Computed values

Task: estimate the r2SCAN result for MgPd in No. 123.
Answer: ΔHf -0.72 eV/atom

Task: estimate the HSE06 result for HBO2 in No. 31.
Answer: ΔHf -1.81 eV/atom
In the lab, HBO2 (phase not stated) shows a formation enthalpy of -191.87 kcal/mol (298 K).

Task: estimate the r2SCAN with independent particles and HSE06's gap, at long wavelengths result for InSnF3 in P4mm (gap: HSE06, wavelength: 589, thickness: 500).
Answer: index of refraction n(λ → ∞) at the independent-particle level 1.87 and zero-frequency birefringence at the independent-particle level 0.040

Task: estimate the r2SCAN result for Ra2WO5 in No. 33.
Answer: ΔHf -2.86 eV/atom